Calculated properties

Sc3As2Te (P63/mmc) by PBEsol => density of states N(E) averaged over approximately EF ± 0.4 eV 0.289 states/eV per atom
RbNa2Bi (Fm-3m), (110) surface, 8.5 Å film by HISS => ionization energy 3.3 eV
HfPt6Cu (P4/mmm), neutral Cu-site vacancy (V_Cu), 32-atom cell by HSE06 => density of states N(E) averaged over approximately EF ± 0.4 eV 0.631 states/eV per atom
CdI2-type SiS2, atomically thin sheet, 2 layers by r²SCAN+rVV10 => ionization energy 6.8 eV
Na2MgSnSe4(100) (I-4), 17.2 Å film by HSE06 => theoretical min. direct gap 2.627 eV
Hg4SSe2Te (Pmm2), Hg-site Zn (Zn_Hg) (next to 2 Se and 2 Te), 1 in 16 by r2SCAN => theoretical energy gap between occupied and unoccupied states 0.000 eV
ordered CaZn0.75Cd0.25 (Fmmm) by PBEsol => V/N 24 A^3/atom
MgLa2Zn (Fm-3m) by HSE06 => density of states N(E) averaged over approximately EF ± 0.2 eV 0.819 states/eV per atom, mean Fermi velocity ⟨vF⟩ 3.919 10⁵ m/s
ordered Zr0.25Ti0.75Te2 (R-3m), atomically thin sheet, 2 layers by r²SCAN+D3(BJ) => average nearest-neighbor distance 2.787 Å, height difference Δz between the highest and lowest atoms 10.40 Å, average interlayer spacing 6.907 Å
Pd3Sn2S2 (I213) by HSE06 => density of states N(E) averaged over approximately EF ± 0.4 eV 0.273 states/eV per atom
SrGa2B2O7 (Cmcm), neutral Ga self-interstitial (Ga_i), 48-atom cell, from the pure elements by r²SCAN+D3(BJ)-ATM => defect formation enthalpy ΔHf 5.0 eV
MgTaIr2 (P4/mmm), neutral Ir-site vacancy (V_Ir), 32-atom cell, from the pure elements by r2SCAN => defect formation enthalpy ΔHf 2.1 eV